Simulation summary

niobium phosphide NbP in P6̄m2, No. 187 by AM05 (remark: doubtful) -> intraband plasma frequency ωp (E ∥ ab) 2.020 eV